First-principles data

Q: What does N12 give for LaRhSn(10-10) (P-62m, no. 189) (film 19.3 angstroms in thickness)?
A: The density of states within about 0.2 eV of the Fermi level is 0.739 states/eV per atom.

Q: What does MS1 give for PdAu (Pmma, no. 51)?
A: The density of states within about 0.2 eV of the Fermi level is 0.783 states/eV per atom and the mean Fermi velocity is 3.639 10⁵ m/s.